We ran r2SCAN on Ag<sub>7</sub>Pt (space group C2/m, no. 12) and found that its elastic Debye temperature is 223.6 K. When MgCdZn4Se6 (space group P3m1) (-2.25% uniaxial strain along [1-100], other dimensions held) is calculated with r2SCAN, the hole mass (harmonic mean over directions) is 0.453 m_e, the energy relative to the unstrained cell is 4.005 meV/atom and the uniaxial stress, positive in tension is -2.245 GPa. When AuAlS<sub>2</sub> (space group I-42d, no. 122) is calculated with PET-OMat-S (machine-learned potential), the formation energy is -0.61 eV/atom. We ran r2SCAN on Pt<sub>2</sub>PdFe<sub>3</sub> (space group P3m1, no. 156) and found that its density is 13.19 g/cm³, its lattice constant a is 2.741 Å and its mean distance from the Fe site to its 12 nearest neighbours is 2.667 Å. When Sc<sub>3</sub>Pt<sub>2</sub>Ga (space group Immm, no. 71) (+1% biaxial strain in the (010) plane) is calculated with SCAN+rVV10, the density of states within about 0.2 eV of the Fermi level is 0.514 states/eV per atom. When C<sub>10</sub>H<sub>10</sub>O<sub>4</sub>Se<sub>2</sub> (space group P-1, no. 2) (on the lattice of C10H10O4S2) is calculated with HSE06+BSE, the binding energy of the lowest direct exciton is 1.099 eV, the energy of the lowest bright exciton is 2.834 eV and the refractive index at 589 nm with excitons is 2.036. We ran r2SCAN on SrPbBi<sub>2</sub> (space group P4/mmm, no. 123) (on the lattice of SrGaBi2) and found that its density of states within about 0.2 eV of the Fermi level is 0.575 states/eV per atom and its mean Fermi velocity is 7.472 10⁵ m/s. When Pd<sub>2</sub>NiPtGe<sub>2</sub> (space group P-4m2, no. 115) (on the lattice of Pd2CoNiGe2) is calculated with SG4, the density of states within about 0.2 eV of the Fermi level is 0.174 states/eV per atom. When VOI (space group P2/c, no. 13) is calculated with vdW-DF-C09, the net magnetic moment is 0.00 μB/atom. When Sc<sub>2</sub>TiNbGe<sub>2</sub> (space group P-4m2, no. 115) (+3% biaxial strain in the (001) plane) is calculated with PBEsol, the density of states within about 0.2 eV of the Fermi level is 0.753 states/eV per atom, the energy relative to the unstrained cell is 19.21 meV/atom and the mean in-plane stress, positive in tension is 5.835 GPa. When ScBi<sub>2</sub>Te<sub>4</sub> (space group R-3m, no. 166) is calculated with r2SCAN, the theoretical band gap is 0.00 eV. When TaN (space group P63/mmc) (at 1.5 GPa) is calculated with optB86b-vdW, the density of states within about 0.2 eV of the Fermi level is 0.260 states/eV per atom and the mean Fermi velocity is 4.794 10⁵ m/s. When carbon diselenide (space group Cmce, no. 64) (at 4 GPa) is calculated with TASK (remark: doubtful), the hole mass (harmonic mean over directions) is 0.474 m_e. We ran PBEsol on Lu<sub>2</sub>Zr<sub>2</sub>S<sub>7</sub> (space group Fd-3m, no. 227) and found that its volume is 22.3 Å³/atom. When MnB2 (P6/mmm) is measured, the ordered moment is 2.6 μB (for Mn, 77 K). When AlB2-type manganese diboride (space group P6/mmm, no. 191) is calculated with HISS, the density of states within about 0.4 eV of the Fermi level is 0.067 states/eV per atom and the largest spin moment on one atom is 3.651 μB. When Zr<sub>2</sub>PtSiGe (space group I4/m, no. 87) is calculated with PET-OMat-S (machine-learned potential), the shear modulus (Hill average) is 75.10 GPa, the Young's modulus (Hill average) is 193.0 GPa, the elastic constant C11 is 250.9 GPa, the elastic constant C12 is 83.89 GPa, the elastic constant C13 is 119.7 GPa and the elastic constant C33 is 198.8 GPa. Measurements on Al2Si2O7 (phase not stated) find a formation enthalpy of -767.5 kcal/mol (298 K). We ran PBEsol on Al<sub>2</sub>Si<sub>2</sub>O<sub>7</sub> (space group P2<sub>1</sub>/c, no. 14) and found that its formation energy is -2.96 eV/atom. We ran PBEsol on ordered MgP<sub>0.5</sub>As<sub>1.5</sub> (space group Cmc2<sub>1</sub>, no. 36) and found that its bulk modulus is 52 GPa. When C<sub>10</sub>H<sub>6</sub>N<sub>4</sub>O<sub>4</sub> (space group Fmmm, no. 69) (at 1 GPa) is calculated with r2SCAN+D3(BJ), the longest distance from N to its first shell of neighbours is 1.054 Å and the change in volume is -4.538 %. We ran r2SCAN on InSbSe<sub>2</sub> (space group C2/c, no. 15) and found that its density is 5.926 g/cm³, its mean distance to the nearest neighbour is 2.712 Å, its lattice constant a is 17.59 Å, its lattice constant b is 3.819 Å, its lattice constant c is 6.804 Å and its β of the conventional cell is 104.7 °. When Ba<sub>2</sub>NbMoO<sub>6</sub> (space group Fm-3m, no. 225) (at 20 GPa) is calculated with WC (remark: not the ground state), the largest spin moment on one atom is 0.000 μB. We ran r2SCAN on V3Co (space group P63/mmc) and found that its density is 6.992 g/cm³, its mean distance to the nearest neighbour is 2.484 Å, its lattice constant a is 5.092 Å, its lattice constant c is 4.478 Å and its mean distance from the V site to its 12 nearest neighbours is 2.617 Å. We ran PBEsol on V<sub>6</sub>AlSn (space group R-3, no. 148) and found that its density of states within about 0.4 eV of the Fermi level is 1.406 states/eV per atom. We ran HSE06+D3(BJ) on AgSbS<sub>16</sub>F<sub>6</sub> (space group C2/c, no. 15) (at 2 GPa) (remark: doubtful) and found that its mean electron effective mass is 1.46 m_e. When a two-dimensional (2D) nanosheet of titanium disulphide (+2% biaxial strain in its plane) is calculated with r2SCAN, the lowest optical phonon at the zone centre (negative if imaginary) is 124.9 cm⁻¹. When Ca<sub>2</sub>AuO<sub>2</sub>I (space group R-3m, no. 166) (-0.75% biaxial strain in the (10-10) plane) is calculated with WC, the theoretical smallest direct gap is 2.625 eV. When SrPdPb<sub>3</sub> (space group I4mm, no. 107) is calculated with HSE12, the theoretical band gap is 0.00 eV. We ran r2SCAN on HfV<sub>2</sub>Ta<sub>6</sub>C<sub>6</sub> (space group Immm, no. 71) (-3.6% biaxial strain in the (010) plane) (remark: doubtful: the average over energy may be far from the value at the Fermi level itself, and can even change the other way) and found that its density of states within about 0.4 eV of the Fermi level is 0.413 states/eV per atom. When Ag<sub>7</sub>Ni<sub>2</sub> (space group Fmmm, no. 69) is calculated with r2SCAN, the density of states within about 0.2 eV of the Fermi level is 0.494 states/eV per atom and the energy relative to the I4/mmm structure is 18.34 meV/atom. When C<sub>2</sub>H<sub>4</sub>S<sub>2</sub> (space group Pna2<sub>1</sub>, no. 33) (+1.5% shear strain between [010] and [100]) is calculated with r2SCAN-L (remark: doubtful: the cell may not be fully relaxed), the mean electron effective mass is 2.72 m_e. We ran r2SCAN on AcFeO<sub>6</sub>Br (space group P312, no. 149) and found that its formation energy is -1.34 eV/atom. We ran r2SCAN on Ti2Cu3Al (space group Cmmm) and found that its density of states within about 0.2 eV of the Fermi level is 0.564 states/eV per atom, its spin polarisation near the Fermi level is 20.32 % and its largest spin moment on one atom is 0.715 μB.